{"compound": "Ca2AuN", "space_group": "R3m", "method": "optB88-vdW", "remark": "doubtful", "m_e* [m0]": 0.18}
{"compound": "Ga₃BP₄", "space_group": "R3m", "method": "EV93", "m_e* [m0]": 0.26}
{"compound": "Sn₂ZnCdSb₄", "space_group": "I4̄", "method": "HSE", "remark": "doubtful: the gap is so narrow that the bands may be inverted", "m_e* [m0]": 0.02}
{"compound": "IrCdRbBr₅Cl", "space_group": "P1", "method": "GGA-PBEsol", "remark": "doubtful", "m_e* [m0]": 2.22}